Calculated properties

At the DFT (LDA) level, wurtzite-type Ga₀.₇₅Sc₀.₂₅N with gadolinium substituted on 4.17% of the cation sites (stress-free, one quasi-random Ga34Sc12Gd2N48 cell, single domain) (remark: not checked against measurements) shows an elastic stiffness C11 of 287 GPa, an elastic stiffness C12 of 146 GPa, an elastic stiffness C13 of 125 GPa, an elastic stiffness C33 of 246 GPa and an elastic stiffness C44 of 74 GPa.
According to HSE06-D3(BJ)//r2SCAN+rVV10, the reaction N-H* + Ru(dmpd)2 → N-Ru(dmpd)* + Hdmpd (Ru(dmpd)2 = bis(2,4-dimethylpentadienyl)ruthenium) at a full inhibitor layer of acetylacetone (enol) (bound by Hacac + NH2* → C5H7O2* + NH3; 3.4 per nm²), less one molecule per cell, on amorphous Si3N4 with 4.3 NH2 and 4.3 NH per nm² (1.16 nm² cell) (remark: not checked against measurements; its edge-sharing tetrahedra may be unusually reactive; one patch of a glass that a learned potential made; the slab has a lower form) has a reaction energy from the separated reactants to the adsorbed products of 2.23 eV and an energy of the separated products relative to the separated reactants of 1.90 eV.
At the r2SCAN ΔSCF on r2SCAN+rVV10 geometries level, a surface Hf atom (bonded to 4 F and 4 O; 2.2 Å below the adsorbate-free surface's top heavy atom) beside intact adsorbed Mo(CO)6 on fluorinated monoclinic HfO2(-111), with 18.3 F per nm² (coverage 0.76 per nm²) (remark: its lab check passed, but had no case like this; the surface is metastable, as it has a lower form; its calibration, in a metal, may not carry over; a bond of the surface opens; less sure, as electrons probably drifted into a level that the hole pulls down; less sure for a transition metal in a compound) shows a BE(Hf 4f7/2) relative to E_vac of the surface prior to adsorption (single-line experimental calibration) of 24.78 eV.
According to r2SCAN-D4//ωB97X-D3(BJ), the gas-phase dissociative ionization e⁻ + Rh(EtCp)(CO)2 → Rh(CO)2 + EtCp⁺ + 2 e⁻ (remark: not checked against measurements; a ground state's spin is unsure) has a 0 K thermochemical limit for the reaction of 11.46 eV.
According to rev-vdW-DF2, solid Co(iPr-amd)2 (molecular crystal, space group C2/c, 2 formula units per primitive cell, an ordered model of a disordered crystal) (remark: this method missed its lab check on differences between like compounds; this functional's sublimation energies depend on the pseudopotentials) has an electronic sublimation energy (no vibrational corrections) of 123.4 kJ mol⁻¹, an enthalpy change on sublimation at 298 K of 119.3 kJ mol⁻¹, a ΔE (crystal → unrelaxed gas-phase molecules) of 131.4 kJ mol⁻¹ and an energy change upon gas-phase geometry optimization of a molecule extracted from the crystal of -8.1 kJ mol⁻¹.
At the ωB97M-V//ωB97X-D3(BJ) level, the gas-phase dissociation HfCp(NH2) → Hf(NH2) + Cp (remark: not checked against measurements; spin-contaminated) shows a bond dissociation energy D_0 of 4.32 eV.
At the ωB97M-V without VV10//ωB97X-D3(BJ) level, gaseous Fe(C6H6) (name: (benzene)iron) (remark: not checked against measurements; spin-contaminated) shows a static electronic polarizability (αxx + αyy + αzz)/3 of 13.4 Å³.
At the transition-state theory on PBEsol with r2SCAN+rVV10's prefactor level, a single ruthenium adatom on Mo(110) whose surface layer is a quarter Ag (remark: not checked against measurements; the adatom is metastable, as it's lower once it enters or rearranges the surface; the added element's arrangement is assumed; the prefactor is assumed, and may be tenfold off) shows an adatom-surface atom exchange rate per path at 25 °C of 4.8e-13 s⁻¹, an adatom-surface atom exchange rate per path at 100 °C of 4.8e-08 s⁻¹, an adatom-surface atom exchange rate per path at 250 °C of 0.024 s⁻¹ and an adatom-surface atom exchange rate per path at 400 °C of 34 s⁻¹.
At the RPBE on r2SCAN+rVV10 geometries level, one Cr atom on suspended single-layer 1H-MoTe₂ containing one Mo vacancy (remark: the same calculation in r2SCAN+rVV10 missed its lab check) shows an E_ads at the most favorable site, referenced to the isolated atom, positive for binding of 6.67 eV, an energy of the transition state for crossing the sheet, with the free atom as zero of -1.98 eV, a lowest-energy-site energy with respect to an adatom on the pristine monolayer of -6.02 eV and a transition-state energy of through-layer migration, adatom on the pristine layer as reference of -1.33 eV.
According to DFT-r2SCAN, H at an interstitial site complexed with a Hf-site vacancy in hafnium silicate (HfSiO₄) (I4₁/amd, #141) (in its lowest form at each charge) (remark: not checked against measurements) has a relaxation volume for q = -3, EF at the VBM of 8.9 Å³, a relaxation volume (charge state -3, electron reservoir at the CBM) of -3.0 Å³, a slope of defect formation energy vs. (001) biaxial tensile strain, charge state -3, Fermi level at VBM of -92 meV/%, a minimum ∂E_form/∂ε over orientations, uniaxial tension along [100] with lateral relaxation, charge state -3, Fermi level at Ev of -50 meV/% and a maximum strain derivative of the defect formation energy over orientations, uniaxial tension along [100], charge state -3, Fermi level at the VBM of -37 meV/%.
According to r2SCAN (VASP), Y substituting for Ga at the (110) antiphase boundary in gallium arsenide (GaAs) (F4̄3m, #216) (after sliding sideways from the ideal structure, charge 0) has a Bader charge of Y at the site nearest the fault plane of 1.7 e, a closest yttrium–arsenic contact at the position nearest the plane of the fault of 2.684 Å, a distance of the Y atom from its nominal position when occupying the site nearest the fault plane of 1.03 Å, a QTAIM charge of Y at a site remote from the fault of 1.8 e, a d_min(Y–As) far from the fault of 2.714 Å and an Y off-site displacement (far from the fault plane) of 0.02 Å.
At the harmonic transition-state theory on rev-vdW-DF2 level, Hf(NH)Cl* → Hf(NH)* + Cl* on Hf/N-terminated HfN(100) (remark: this method missed its lab check on barriers; the program warned about an electronic state) shows a 200 °C forward rate constant, log10(k/s⁻¹) of 2.4, a 300 °C forward rate constant, log10(k/s⁻¹) of 4.2, a 400 °C forward rate constant, log10(k/s⁻¹) of 5.5 and a log10 of the site-normalized backward rate constant in s⁻¹ at unit coverages, 300 °C of 10.7.
According to r2SCAN+rVV10, AlMe3 adsorbed on GaN(10-10), with one OH on each top Ga and one H on each top N (coverage 1.01 per nm², intact) (remark: not checked against measurements) has an adsorption energy relative to ½ Al2Me6 of -0.99 eV.
At the ωB97M-V//ωB97X-D3(BJ) level, gaseous SiF4 (name: silicon tetrafluoride) (remark: the ion is at best metastable) shows a Si 3s character of the excess-electron orbital in the relaxed anion of 37 %, a Si 3p character of the excess-electron orbital in the relaxed anion of 27 %, a F 2p character of the excess-electron orbital in the relaxed anion of 22 %, a portion of the geometry-optimised anion's extra-electron orbital falling outside the shells occupied in the free atoms of 12 % and a r.m.s. radius of the attached electron's orbital in the geometry-optimised anion of 1.7 Å.
At the HSE06 ΔSCF on r2SCAN geometries level, H at an interstitial site complexed with Mg at the Si position in 4H-silicon carbide (4H polytype, charge -1, on the Si site with 4 C at 1.88 to 1.89 Å, atom: C with 1 H at 1.09 Å, 3 Si at 1.87 to 1.88 Å and 1 Mg at 2.55 Å, 1.1 Å from the defect) (remark: such values missed their lab check; it made C-H's shift too negative) shows a carbon 1s core-electron binding energy minus its value at the same site in the defect-free lattice of 0.03 eV and a C 1s binding energy minus its site-averaged value in the defect-free lattice of 0.06 eV.
At the HSE06 ΔSCF on r2SCAN geometries level, N on O's site in alpha-quartz SiO2 (P3221) (charge -1, atom: Si with 1 N at 1.62 Å and 3 O at 1.65 to 1.66 Å, 1.6 Å from the defect) (remark: such values missed their lab check; the frozen core may make Si's shifts 10 to 20% too large) shows a Si 2p XPS chemical shift relative to the defect-free host of -2.47 eV.